1. Zr₂Ru₅B₂P [No. 127]: r2SCAN Zr 4d partial density of states at the Fermi level per eV per Zr atom 0.45, Ru 4d partial density of states at the Fermi level per eV per Ru atom 0.36, B 2p partial density of states at the Fermi level per eV per B atom 0.10, P 3p partial density of states at the Fermi level per eV per P atom 0.079